{"compound": "Na2PdH4", "space_group": "I4/mmm", "system": "(100) surface, 13.1 Å film", "method": "LDA", "calculated band gap [eV]": 2.09}
{"compound": "ZrTiSiGe", "space_group": "Pm", "system": "neutral Ti vacancy (7-fold site), 32-atom cell", "method": "PBEsol", "density of states within about 0.4 eV of the Fermi level [states/eV per atom]": 0.445}
{"compound": "TaV2W3", "space_group": "No. 123", "system": "point defect Vac(V)^{0}, 24-atom host supercell", "method": "r2SCAN+SOC", "density of states within about 0.4 eV of the Fermi level [states/eV per atom]": 0.855}
{"compound": "CaMgLa2", "space_group": "P4/mmm", "system": "(110) surface, 11.3 Å film", "method": "HSE03+SOC", "remark": "doubtful: it includes the strain energy of another functional's geometry", "surface energy [J/m2]": 0.70}
{"compound": "CeNiGa", "space_group": "No. 189", "system": "point defect V(Ga)^{0}, pure-element reservoirs, 27-atom supercell", "method": "HSE06", "remark": "doubtful: it includes the strain energy of another functional's geometry", "defect formation energy [eV]": 2.96}
{"compound": "Mg3SeS2", "space_group": "No. 6", "method": "r2SCAN+rVV10", "remark": "doubtful: it includes the strain energy of another functional's geometry", "energy of formation [eV/atom]": -1.61}
{"compound": "RuRh2Pd", "space_group": "R-3m", "system": "(11-20) surface, 6.7 Å film", "method": "HSE12", "calculated band gap [eV]": 0.00}
{"compound": "Rb2MgCdF6", "space_group": "P4/mmm", "system": "neutral Cd vacancy, 40-atom cell, from the pure elements", "method": "PBEsol", "remark": "doubtful", "defect formation energy [eV]": 7.40}
{"compound": "Cd2Ge2AsP3", "space_group": "C2", "method": "HSE06", "calculated band gap [eV]": 1.38}
{"compound": "Pt2PdAu9", "space_group": "No. 123", "system": "point defect V(Pt)^{0}, 24-atom host supercell", "method": "r2SCAN", "density of states within about 0.4 eV of the Fermi level [states/eV per atom]": 0.344}
{"compound": "Ti4Cu2O", "space_group": "No. 227", "system": "point defect Zr(Ti) (6-fold site), 1/16 substitution", "method": "r2SCAN", "lattice constant a [Å]": 11.46, "mean distance from the doped site to its 6 nearest neighbours [Å]": 2.566, "change in volume per atom [%]": 1.798}
{"compound": "Zn4HgSeTe4", "space_group": "No. 1", "method": "evGW0@r2SCAN", "calculated band gap [eV]": 1.85}
{"compound": "MgIrZn2O6", "space_group": "No. 146", "method": "r2SCAN", "density of states within about 0.4 eV of the Fermi level [states/eV per atom]": 0.545}
{"compound": "Ti2Zn5Si (100)", "space_group": "No. 55", "system": "slab thickness = 13.7 Å", "method": "rev-vdW-DF2", "density of states within about 0.2 eV of the Fermi level [states/eV per atom]": 0.579}
{"compound": "rock-salt InN", "method": "r2SCAN", "shear modulus (Hill average) [GPa]": 109.4, "Young's modulus (Hill average) [GPa]": 274.4, "elastic constant C11 [GPa]": 293.6, "elastic constant C12 [GPa]": 132.2, "elastic constant C44 [GPa]": 134.1, "Poisson's ratio (Hill average)": 0.254}
{"compound": "Ta5W3", "space_group": "No. 155", "method": "vdW-DF-cx", "density of states within about 0.4 eV of the Fermi level [states/eV per atom]": 0.993}
{"compound": "PdZn8 (100)", "space_group": "No. 139", "system": "slab thickness = 8.1 Å", "method": "r2SCAN", "work function [eV]": 3.95}
{"compound": "PtNi2", "space_group": "No. 63", "method": "r2SCAN+rVV10", "density of states within about 0.2 eV of the Fermi level [states/eV per atom]": 1.113, "spin polarisation near the Fermi level [%]": -76.02, "largest spin moment on one atom [μB]": 0.894}
{"compound": "Sn5Ge10Si", "space_group": "No. 156", "system": "point defect V(Sn)^{0} (site 4 of 5), 48-atom host supercell", "method": "r2SCAN", "mean outward shift of the defect site's first shell of neighbours [Å]": -0.559, "largest shift of a host atom [Å]": 0.606}
{"compound": "La2Cu4AlSn3", "space_group": "No. 21", "system": "point defect Ga(Sn) (4-fold site), 1/9 substitution", "method": "PBEsol", "substitution energy [eV]": 0.11}
{"compound": "Mg4CuGa", "space_group": "C2/c", "system": "(001) surface, 4.8 Å film", "method": "r2SCAN", "density of states within about 0.2 eV of the Fermi level [states/eV per atom]": 0.398}
{"compound": "MgHfSb (001)", "space_group": "No. 129", "system": "slab thickness = 14.7 Å", "method": "HSE06", "remark": "doubtful: it includes the strain energy of another functional's geometry", "surface energy [J/m2]": 0.60}
{"compound": "RhZn2Al6", "space_group": "No. 157", "method": "PBEsol", "density of states within about 0.4 eV of the Fermi level [states/eV per atom]": 0.359}
{"compound": "Li2UN2", "space_group": "No. 164", "system": "point defect P(N), 1/18 substitution", "method": "MS-PBEl", "density of states within about 0.4 eV of the Fermi level [states/eV per atom]": 0.785, "spin polarisation near the Fermi level [%]": 75.98, "net spin moment of the cell [μB]": 17.95, "largest spin moment on one atom [μB]": 1.966}